Simulation summary

compound	space group	system	theory	nearest-neighbor distance of S at the dislocation core, charge state +2 [Å]	Löwdin atomic charge of S at the dislocation core (defect charge state +2) [e]	distance r from the core center, most stable site, charge state +2 [Å]	excess Voronoi volume, in the undecorated dislocation core, of the lowest-energy site for defect charge +2 [%]
SiC	P63mc	S on C's site at the Si core of the basal 90° Shockley partial, 4H polytype, Burgers vector 1/3⟨1-100⟩, line along ⟨11-20⟩, glide plane (0001), core structure: glide set, with the single-period reconstruction, one defect per 12.3 Å of line	r2SCAN meta-GGA	2.21	-0.08	2.4	12.9